DFT results

Crystal	Space group	Theory	Calculated band gap [eV]
orthorhombic FeNiB	No. 46	DFT (PBEsol)	0.00